Simulation summary

La2NCl3 (Ibam), +1% biaxial strain in the (001) plane, other dimensions held
functional: DFT (PBEsol)
mean distance to the closest neighbouring atom: 2.628 Å
d_min(Cl–first shell): 2.877 Å
d_max from Cl to its first coordination shell: 3.799 Å